{"compound": "ordered In₀.₅Al₀.₅F₃", "space_group": "R3̄", "system": "ion: F, by: vacancy, directions: 3", "method": "r2SCAN (on a learned potential's structures, which DFT didn't relax again where its forces were small, with any size correction from that potential's own relaxations)", "3D F vacancy migration barrier [eV]": 0.78}
{"compound": "NiGe₂F₆", "space_group": "Pa3̄", "system": "ion: F, by: vacancy, directions: 3", "method": "r2SCAN+U (on a learned potential's structures, which DFT didn't relax again where its forces were small, with any size correction from that potential's own relaxations)", "3D F vacancy migration barrier [eV]": 0.38}
{"compound": "Be₃Al₂F₁₂", "space_group": "R3̄c", "system": "ion: F, by: vacancy, directions: 3", "method": "r2SCAN (on a learned potential's structures, which DFT didn't relax again where its forces were small, with any size correction from that potential's own relaxations)", "remark": "here with no correction for the supercell's size", "3D F vacancy migration barrier [eV]": 0.82}